DFT results

We ran SevenNet-l3i5 (machine-learned potential) on tetragonal Ag5SbO4Te (P4/nmm, no. 129) and found that its atomic volume is 18.9 Å³ per atom.